Q: What does DFT-r2SCAN give for Ti6WAl5 (010) in Cmmm, No. 65 (12.3 Å thick)?
A: The workfunction is 4.4 eV.

Task: estimate the rev-vdW-DF2 result for Ac2GeI2 in C2/m, No. 12.
Answer: cell volume per atom 41 A^3/atom

Task: estimate the DFT-r2SCAN result for the (100) surface of Ba2OHI in C2/m (18.2 Å film).
Answer: CBM depth below vacuum 1.2 eV

Task: estimate the optB88-vdW result for Pb_Cu in K2CuNiF6 in I4/mmm, No. 139 (1/4 substitution).
Answer: total spin magnetic moment of the cell 5 μB and largest on-site spin moment 1.471 μB

Task: estimate the r²SCAN+D3(BJ)-ATM result for Ti_Ga in GaS in R-3m, No. 166 (1/14 substitution).
Answer: substitutional energy 0.3 eV

Q: What does PET-OMat-S (machine-learned potential) give for Hg_Pd^{0} (next to 6 Hg and 3 La) in LaPdHg in P31m, No. 157 (27-atom cell, chemical potentials of the pure elements)?
A: The E_form is 0.9 eV.

Q: What does revTPSS give for Na substituting for Pb (site 1 of 3) in Pb6Se5Te in P-3m1 (1 in 18) (remark: doubtful: it includes the strain energy of another functional's geometry)?
A: The substitutional energy is -0.6 eV.

Task: estimate the DFT-PBEsol result for Sn_Ga (site 2 of 3) in MgLa2Zn3Ga4 in C222, No. 21 (1/12 substitution).
Answer: substitutional energy 0.2 eV